Q: What does HSE06 hybrid DFT give for Ca4CuAg3Te4F4 (space group I-42m) (remark: doubtful: it includes the strain energy of another functional's geometry)?
A: The CaCuTeF–CaAgTeF mixing energy (P4/nmm endmembers as reference) is 8.549 meV per atom.